optB88-vdW//r2SCAN+rVV10 predicts that the reaction Ru(EtCp)2 → Ru(EtCp)* + EtCp* (Ru(EtCp)2 = bis(ethylcyclopentadienyl)ruthenium) at a full inhibitor layer of trimethoxy(propyl)silane (bound by Si(nPr)(OMe)3 → SiC6H15O3* + ½ H2; 1.4 per nm²) on bare Co(0001) (1.47 nm² cell) (remark: not checked against measurements) has an E(adsorbed products) − E(separated reactants) of -0.80 eV.
transition-state theory on optB88-vdW//r2SCAN+rVV10 gives the reaction Ru(cymene)(chd·H)* + H2 → RuH(cymene)* + chd·H2 on amorphous HfO₂ with 6.7 OH per nm², functionalized through O-H* + Ru(cymene)(chd) → O-Ru(cymene)(chd·H)*, chd = cyclohexadiene (1.19 nm² slab cell, gas phase at 10 Pa) (remark: not checked against measurements; a lower path may exist; an unconfirmed saddle; one patch of a glass that a learned potential made; with estimated vibrations) a log₁₀ of the net reaction rate per surface site (s⁻¹) at 150 °C, side reactions ignored of -11.8, a log₁₀ of the net reaction rate per surface site (s⁻¹) at 250 °C, side reactions ignored of -8.4, a log₁₀ of the net reaction rate per surface site (s⁻¹) at 350 °C, side reactions ignored of -6.5 and a log₁₀ of the net reaction rate per surface site (s⁻¹) at 450 °C, side reactions ignored of -5.2.
ωB97M-V//r2SCAN+rVV10 predicts that the reaction O-H* + HfCl4 → O-HfCl3* + HCl at a full inhibitor layer of (dimethylamino)trimethylsilane (bound by SiMe3(NMe2) + H* → SiC3H9* + C2H7N; 2.5 per nm²), less one molecule per cell, on (101)-oriented α-cristobalite SiO₂ with single ≡Si–OH groups at a surface concentration of 4.9 nm⁻² (1.63 nm² supercell) (remark: not checked against measurements; from a constrained structure, not a true saddle) has a transition-state energy relative to the separated reactants of -0.61 eV, a transition-state energy relative to the adsorbed state of 0.61 eV and a shift of the transition-state energy by the inhibitor, inhibited less uninhibited surface, each at its best site of 0.11 eV.
r2SCAN+rVV10 predicts that HfCl4 adsorbed on a full inhibitor layer of trimethoxy(propyl)silane (bound by Si(nPr)(OMe)3 → SiC5H13O2* + CH3O*; 1.7 per nm²), less one molecule per cell, on bare (100) face of TiN (1.78 nm² supercell) (remark: not checked against measurements; its electronic state is in doubt) has a molecular ΔE_ads (negative for binding) of -3.64 eV.
r2SCAN+rVV10 predicts that the reaction Ru(EtCp)2 → C14H17Ru* + H* (by C-H scission; Ru(EtCp)2 = bis(ethylcyclopentadienyl)ruthenium) at a full inhibitor layer of thiophene (bound by thiophene → C4H3S* + ½ H2; 4.7 per nm²), less one molecule per cell, on clean copper (111) surface (1.48 nm² supercell) has a Bader charge of the reacting Cu atom at the transition state of 0.17 e, a Bader charge of the reacting C atom at the transition state of -0.19 e and a Bader charge of the reacting H atom at the transition state of -0.12 e.
optB88-vdW//r2SCAN+rVV10 gives the reaction Ru(tmm)(CO)3 → Ru(tmm)(CO)2* + CO* (Ru(tmm)(CO)3 = tricarbonyl(trimethylenemethane)ruthenium) on bare W-terminated WC(0001) (0.88 nm² supercell) (remark: r2SCAN+rVV10 missed its lab check on barriers; a lower path may exist; the adsorbed molecule has a nearly broken bond) a transition-state energy relative to the adsorbed state of 0.35 eV.
HSE06-D3(BJ)//r2SCAN+rVV10 gives the reaction [C7H5O2]* + MoO2Cl2 → Cl* + [C7H5O2]MoO2Cl at a full inhibitor layer of benzoic acid (bound by PhCOOH + NH2* → C7H5O2* + NH3; 4.3 per nm²), less one molecule per cell, on amorphous Si₃N₄ with surface densities of 4.3 NH₂ and 4.3 NH per nm² (1.16 nm² supercell) (remark: not checked against measurements; an unconfirmed saddle; its edge-sharing tetrahedra may be unusually reactive; one patch of a glass that a learned potential made; the slab has a lower form) a transition-state energy relative to the separated reactants of 1.22 eV and a transition-state energy relative to the adsorbed state of 1.98 eV.
r2SCAN+rVV10 gives the reaction Ru(C5H5)* + H2 → RuH(C5H5)* + H* (with that H on an atom that held the fragment) on O-Ru(C₅H₅)*-bearing amorphous Al₂O₃ (7.2 OH per nm²) from O-H* + Ru(C5H5)2 → O-Ru(C₅H₅)* + C5H6 (1.11 nm² supercell) (remark: one patch of a glass that a learned potential made; the slab has a lower form) a length of the new H-O bond in the product of 0.97 Å and a length of the new Ru-H bond in the product of 1.66 Å.
RPBE//r2SCAN+rVV10 gives the reaction C3H9Si* → CH3* + C2H6Si* at a full inhibitor layer of (diethylamino)trimethylsilane (bound by SiMe3(NEt2) → C4H10N* + SiC3H9*; 1.3 per nm²) on bare Mo(110) (1.54 nm² cell) (remark: r2SCAN+rVV10 missed its lab check on layers' densities and losses; the products may lie far above their lowest places) a reaction energy before product desorption of 0.14 eV.
transition-state theory on HSE06-D3(BJ)//r2SCAN+rVV10 predicts that tetrakis(dimethylamido)hafnium adsorbed on a full inhibitor layer of butylphosphonic acid (bound by BuPO3H2 + OH* → PC4H10O3* + H2O; 1.4 per nm²) on W native oxide, modeled as a-WO₃ with 4.1 OH/nm² (1.46 nm² supercell) (remark: not checked against measurements; one patch of a glass that a learned potential made; with estimated vibrations) has a decadic logarithm of the molecular desorption rate constant in s⁻¹ at 150 °C of 12.6.
transition-state theory on rev-vdW-DF2//r2SCAN+rVV10 predicts that the reaction C4H12NOSi* + H2 → C4H13NOSi + H* at a full inhibitor layer of bis(dimethylamino)dimethylsilane (bound by SiMe2(NMe2)2 + H* → SiC4H12N* + C2H7N; 2.8 per nm²) on wurtzite-structure (B4) CoO(0001) with 5.7 bridging OH per nm², standing in for the native oxide of cobalt (1.40 nm² slab cell, gas phase at 10 Pa) (remark: r2SCAN+rVV10 missed its lab check on layers' densities and losses; this method nearly closes the oxide's gap) has a log₁₀ of the net reaction rate per surface site (s⁻¹) at 150 °C, side reactions ignored of -4.0, a log₁₀ of the net reaction rate per surface site (s⁻¹) at 250 °C, side reactions ignored of -2.7, a log₁₀ of the net reaction rate per surface site (s⁻¹) at 350 °C, side reactions ignored of -1.8 and a log₁₀ of the net reaction rate per surface site (s⁻¹) at 450 °C, side reactions ignored of -1.1.
r2SCAN+rVV10 gives (cyclopentadienyl)tris(dimethylamido)zirconium adsorbed on a full inhibitor layer of butanethiol (bound by BuSH → C4H9S* + ½ H2; 6.1 per nm²) on bare W(110) (1.48 nm² cell) (remark: not checked against measurements) a molecular ΔE_ads (negative for binding) of -0.50 eV.
r2SCAN+rVV10 gives the reaction [C2H3O2]* + Ru(tmm)(CO)3 → [C2H3O2]Ru(tmm)(CO)2* + CO (Ru(tmm)(CO)3 = tricarbonyl(trimethylenemethane)ruthenium) at a full inhibitor layer of acetic acid (bound by AcOH → C2H3O2* + ½ H2; 7.2 per nm²) on clean platinum (111) surface (1.67 nm² supercell) (remark: an unconfirmed saddle) a Bader charge of the reacting O atom at the transition state of -1.23 e, a Bader charge of the reacting Ru atom at the transition state of 0.91 e and a Bader charge of the reacting C atom at the transition state of 1.12 e.
transition-state theory on r2SCAN+rVV10 gives the reaction Mo(CO)3(cht·H)* + H2 → Mo(CO)2(cht·H)(H2)* + CO on a-TiO₂:OH (4.1 per nm²) with O-Mo(CO)₃(cht·H)* from the O-H* + Mo(cht)(CO)₃ step (1.46 nm² slab cell, gas phase at 10 Pa) (remark: not checked against measurements; one patch of a glass that a learned potential made) an Arrhenius desorption energy E_des of the gaseous product, T = 250 °C of 0.31 eV, a log10 of the pre-exponential factor for product desorption in s⁻¹ at 250 °C of 15.4 and a log10[k_des(product) (s⁻¹)] at 250 °C of 12.5.
r2SCAN+rVV10 gives the reaction O-H* + Ru(C6H6)(chd) → O-Ru(chd)(C6H6·H)* (Ru(C6H6)(chd) = (benzene)(1,3-cyclohexadiene)ruthenium) on hydroxylated m-ZrO₂(1̄11) surface (4.5 bridging OH/nm²) (1.33 nm² supercell) a H–C separation at the saddle point for the bond that forms of 1.41 Å, a Ru–O separation at the saddle point for the bond that forms of 2.14 Å, an O–H separation at the saddle point for the bond that breaks of 1.33 Å and a lower bound on the magnitude of the imaginary vibrational frequency at the transition state of 1271 cm-1.
transition-state theory on rev-vdW-DF2//r2SCAN+rVV10 predicts that the reaction Si-H* + HfCp(NMe2)3 → Si-Hf(C5H5)(NMe2)2* + HNMe2 (HfCp(NMe2)3 = (cyclopentadienyl)tris(dimethylamido)hafnium) on silicon (100)-(2×1) surface in which every dimer carries one NH₂ group and one hydrogen atom (NH₂ always on the same side of the row) (1.18 nm² slab cell, gas phase at 10 Pa) (remark: this method missed its lab check on sticking probabilities; a lower path may exist; with estimated vibrations) has a log₁₀ of the net reaction rate per surface site (s⁻¹) at 150 °C, side reactions ignored of -7.2, a log₁₀ of the net reaction rate per surface site (s⁻¹) at 250 °C, side reactions ignored of -6.8, a log₁₀ of the net reaction rate per surface site (s⁻¹) at 350 °C, side reactions ignored of -6.5 and a log₁₀ of the net reaction rate per surface site (s⁻¹) at 450 °C, side reactions ignored of -6.3.
transition-state theory on r2SCAN+rVV10 gives H2 adsorbed on a full inhibitor layer of bis(dimethylamino)dimethylsilane (bound by SiMe2(NMe2)2 + H* → SiC4H12N* + C2H7N; 2.0 per nm²) on amorphous MoO₃ slab with a surface OH density of 4.1 per nm², modeling the native oxide on molybdenum (1.46 nm² supercell) (remark: this method missed its lab check on layers' densities and losses; one patch of a glass that a learned potential made) an Ea(molecular desorption, 250 °C) in the Arrhenius rate law of 0.05 eV, a log10 of the desorption prefactor of the molecularly adsorbed species in s⁻¹ at 250 °C of 13.2, a decadic logarithm of the molecular desorption rate constant in s⁻¹ at 150 °C of 12.6, a decadic logarithm of the molecular desorption rate constant in s⁻¹ at 250 °C of 12.7, a decadic logarithm of the molecular desorption rate constant in s⁻¹ at 350 °C of 12.8 and a decadic logarithm of the molecular desorption rate constant in s⁻¹ at 450 °C of 12.8.